{"compound": "La3Rh4Sn13", "space_group": "Pm-3n", "system": "(110) face, terminated by a half layer of Rh2Sn over 3 Sn", "method": "r2SCAN", "direction-averaged surface stress (tensile positive) [N/m]": 0.0}
{"compound": "Mg2HgZnS4", "space_group": "I-42m", "system": "Hg vacancy, growth conditions most conducive to defect formation", "method": "r2SCAN with HSE06 band edges", "formation energy (charge +4, Fermi level at VBM) [eV]": 1.20, "formation energy (charge +3, Fermi level at VBM) [eV]": 1.06, "formation energy (charge +2, Fermi level at VBM) [eV]": 1.15, "formation energy (charge 0, Fermi level at VBM) [eV]": 3.19, "formation energy (charge -1, Fermi level at VBM) [eV]": 3.54, "formation energy (charge -2, Fermi level at VBM) [eV]": 5.16}